Compound & Symmetry & System & Functional & Remark & Result \\
\hline
a-InGaZnO₄ at a low density of 5.24 g/cm³ & - & O atom (bonded to 4 In; 3.48 Å from the defect) at interstitial H (charge -1; as a hydroxyl; nearest metals Zn at 2.6 Å, In at 2.7 Å, Ga at 3.4 Å, Ga at 3.5 Å and Zn at 3.6 Å) & r²SCAN & such values missed their lab check; a learned potential made the glass; metals trap two of the electrons, and in HSE06 such forms are almost never as stable as charge +1; includes a lasting rearrangement of the glass & ¹⁷O quadrupolar coupling constant C_Q 2.27 MHz; electric-field-gradient (EFG) asymmetry η 0.81 \\
interstitial O near the interface of HfSiO4 on Si(001) & - & 0.8 Å into the Si from interface 2, the lower (001) face of Si against HfSiO4, bonded to 2 Si at charge 0, bonded to 1 Hf + 1 Si at charge -2 & TASK & one site in one model; shallow levels aren't counted; includes a wider rearrangement of the stack; the defect moves or rebonds away from this site; its depth differs with its charge & stable charge state at the Si VBM 0.00 e; thermodynamically stable charge state for E_F at the Si CBM -2 e \\
titanium & P6₃/mmc & Be interstitial migration & PBEsol on r2SCAN geometries & not checked against measurements & formation energy of the highest transition state for Be migration, referenced to bulk Be 2.12 eV \\
a-InGaZnO (In:Ga:Zn = 5:1:6) & - & H atom (neighbours Zn at 1.86 Å (which has 3 O), In at 2.02 Å (5 O), In at 2.02 Å (2 O); nearest O at 2.70 and 2.71 Å) at an O vacancy holding one H (charge 0; as H on metal; the missing O was bonded to 2 In and 2 Zn; nearest metals In at 1.6 Å, In at 2.1 Å, Zn at 2.3 Å, Zn at 3.1 Å and Zn at 3.5 Å) & r²SCAN & not checked against measurements; a learned potential made the glass; it may ionize in a larger cell; this form is never the stable one in HSE06 & ¹H isotropic hyperfine coupling constant 135 MHz; smallest-magnitude principal value of the ¹H hyperfine tensor 131 MHz; intermediate-magnitude principal value of the ¹H hyperfine tensor 133 MHz; largest-magnitude principal value of the ¹H hyperfine tensor 142 MHz \\
TiN(100), initially bare, with N swapped for 2 O at 8.4 nm⁻² & - & recoil ejection of TiO from the surface, outward-normal kick to the whole TiO group incl. shared ligands, 1 Ti-N, 3 Ti-O and 2 O-Ti bonds to the surface, Ti 2.55 Å below the highest atom, 0.71 nm² cell, 0 K, one trajectory, 12.57 eV recoil & r2SCAN molecular dynamics & - & force pulling the TiO fragment back toward the surface at 99.55 fs 0.68 eV/Å; force pulling the TiO fragment back toward the surface at 127.61 fs 0.38 eV/Å; force pulling the TiO fragment back toward the surface at 155.68 fs 0.22 eV/Å; force pulling the TiO fragment back toward the surface at 189.37 fs 0.17 eV/Å \\
aqueous conversion of [Hg(C2H4NO2)2(H2O)2] (distorted octahedral, singlet, ligand bound by 2 amine N and 2 carboxyl O) to [Hg(C2H4NO2)2(H2O)] (seesaw, singlet, ligand bound by 2 amine N and 1 carboxyl O) & - & balanced by liquid water; ligand, in any protonation state: glycinate & r2SCAN-D4/SMD//B3LYP-D4 with no outer waters & not checked against measurements & standard Gibbs energy difference (products − reactants) at 25 °C -0.4 kJ/mol \\
InP & F-43m & Si on In's site at the P core of the perfect 60° dislocation, Burgers vector 1/2⟨110⟩, line along ⟨110⟩, glide plane (111), core structure: glide set, with a 5/7 ring and a single period, one defect per 16.7 Å of line & r²SCAN & this method missed its lab check in Si; includes the potential of a charged line, which depends on the cell & dislocation binding energy for a Fermi level 0.53 eV above the valence band maximum, positive if attractive 0.80 eV; dislocation binding energy for a Fermi level 0.89 eV above the valence band maximum, positive if attractive 0.80 eV \\
OH-on-Ga, H-on-As terminated GaAs(110) at one adsorbate per top atom & - & etch step *Ga + *AsH + HF(g) + NH3(g) → *Ga-F + *AsH-H + NH3(g) (HF splitting its H-F bond over Ga and AsH, with NH3 as the proton's relay), surface unit cell of 1.35 nm² & rev-vdW-DF2//r2SCAN+rVV10 & not checked against measurements; the surface is metastable, as it has a lower form & combined adsorption energy of the two reactant molecules before reaction (negative = exothermic) -1.45 eV \\
cleavage of the Si–O bond by aqueous HF₂⁻ in the SiF₃-OSi(OH)₃ cluster model of SiO₂ & - & 1 M etchant, no further explicit water, associative path & r2SCAN-D4/SMD//B3LYP-D4 & this method missed its lab check; with so few waters the barrier may be far off & effective activation Gibbs energy at 25 °C (maximum rise above the lowest preceding minimum, reactants included) 49.7 kJ/mol; common logarithm of the transition-state theory (TST) rate per bond per second in 1 molar etchant at 25 °C 4.1 \\
a bilayer of PtSSe (Se-Pt-S from the bottom) on H-MoTe2 in AbA CbA stacking & - & sites lettered from the bottom, anions in capitals, strained to a common lattice & rev-vdW-DF2 & not checked against measurements & E_VBM − E_vac (top side) -6.037 eV; conduction band edge with respect to the vacuum level above the slab -5.059 eV \\
gaseous Co(NH2)Cp & - & - & ωB97M-V//ωB97X-D3(BJ) & - & spin multiplicity of the ground state 4 \\
dissociative electron attachment to gas-phase MgCl(NiPr₂) yielding Cl⁻ and Mg(NiPr₂) & - & - & ωB97M-V//ωB97X-D3(BJ) & not checked against measurements & 0 K thermochemical threshold energy 1.45 eV \\